First-principles data

Crystal  Space group  Method  Result
orthorhombic Zn3TeSe2  Imm2, #44  r²SCAN with spin-orbit coupling  r2SCAN valence-band split-off energy 0.561 eV; VB-edge spin splitting Δv from r2SCAN 0.000 meV; linear spin-splitting coefficient at the valence band maximum (r2SCAN) 0.09 eV Å; Rashba contribution to the spin texture at the valence band edge (r2SCAN) 24 %; proportion of spin along one axis at the top of the valence band (r2SCAN meta-GGA) 92 %
chalcopyrite silver aluminum selenide  -  r²SCAN with spin-orbit coupling  r2SCAN valence-band split-off energy 0.192 eV; VB-edge spin splitting Δv from r2SCAN 30 meV; linear spin-splitting coefficient at the valence band maximum (r2SCAN) 0.35 eV Å; Rashba contribution to the spin texture at the valence band edge (r2SCAN) 0.00 %; proportion of spin along one axis at the top of the valence band (r2SCAN meta-GGA) 50 %
tetragonal Zn5Se4S  I-4, #82  r²SCAN with spin-orbit coupling  r2SCAN valence-band split-off energy 0.316 eV; VB-edge spin splitting Δv from r2SCAN 0.000 meV; linear spin-splitting coefficient at the valence band maximum (r2SCAN) 0.02 eV Å; Rashba contribution to the spin texture at the valence band edge (r2SCAN) 0.00 %; CB-edge spin splitting Δc from r2SCAN 0.000 meV
tetragonal Cd2SnSiAs4  I-4, #82  r²SCAN with spin-orbit coupling  r2SCAN valence-band split-off energy 0.301 eV; VB-edge spin splitting Δv from r2SCAN 0.000 meV; linear spin-splitting coefficient at the valence band maximum (r2SCAN) 0.23 eV Å; Rashba contribution to the spin texture at the valence band edge (r2SCAN) 0.00 %; proportion of spin along one axis at the top of the valence band (r2SCAN meta-GGA) 50 %